r2SCAN+D3(BJ) predicts that S$_4$Se$_2$Sn$_3$ (#12) has an average interlayer distance d of 6.090 Å.
HSE06+D3 gives ordered Zr$_{0.5}$Ti$_{0.5}$S$_2$ (#10) an average interlayer distance d of 5.903 Å.
HSE06+D3 predicts that InAlS3 (C2/m) has an average interlayer distance d of 10.02 Å.
r2SCAN+rVV10 gives ScGe2Sb3Te8 (Cm) an average interlayer distance d of 13.84 Å.
r2SCAN+D3(BJ) gives Mo$_3$Nb$_2$S$_7$Se$_3$ (#8) an average interlayer distance d of 6.173 Å.
rVV10 gives ordered Hf$_{0.5}$Ti$_{0.5}$PtSe$_4$ (#5) an average interlayer distance d of 6.102 Å.
r2SCAN+D3(BJ) predicts that BiIn$_2$SbTe$_6$ (#6) has an average interlayer distance d of 10.21 Å.
HSE06+D3 gives ordered WSSe$_{0.5}$Te$_{0.5}$ (#8) an average interlayer distance d of 6.620 Å.
r2SCAN+D3(BJ) gives ordered WSe$_{1.5}$Te$_{0.5}$ (#10) an average interlayer distance d of 6.716 Å.
rVV10 predicts that Hf$_2$S$_3$Se$_3$V (#8) has an average interlayer distance d of 5.947 Å.
r2SCAN+D3(BJ) gives a sheet of CeH2P2O6 (P-3m1) (2 layers) (remark: doubtful) an average interlayer distance d of 5.352 Å.
r2SCAN+D3(BJ) predicts that V2Te3 (C2/m) has an average interlayer distance d of 7.147 Å.
r2SCAN+D3(BJ) gives InGaSSe (Cm) an average interlayer distance d of 4.630 Å.
HSE06+D3 gives BrPoRh (#12) an average interlayer distance d of 5.904 Å.
r2SCAN+rVV10 predicts that Cl$_2$O$_2$W (#9) has an average interlayer distance d of 6.994 Å.
r2SCAN+D3(BJ) predicts that Hf$_2$Se$_{10}$Ti$_2$V (#12) has an average interlayer distance d of 6.131 Å.